formula	space group	method	aa component of the lattice thermal conductivity tensor at 300 K (BTE with r2SCAN force constants) [W/(m K)]	lattice contribution to the thermal conductivity along b at 300 K (Boltzmann transport, r2SCAN meta-GGA) [W/(m K)]	lattice contribution to the c-axis thermal conductivity at 300 K from Boltzmann transport theory at the r2SCAN level [W/(m K)]	thermal-conductivity-weighted median phonon mean free path at 300 K from r2SCAN BTE calculations [nm]	Tr(κL)/3 of the isotopically pure material at 300 K (BTE, r2SCAN functional) [W/(m K)]	4-phonon to total scattering rate ratio for heat-carrying modes (phonon BTE, r2SCAN, 300 K) [%]
rhombohedral O4 Ra3 Zn1	R-3c, No. 167	r2SCAN	1.55	1.55	1.53	12.4	1.54	11.4